Ba2BiInS5 (space group Cmc21)
functional: r²SCAN+rVV10
bulk modulus B_0: 46 GPa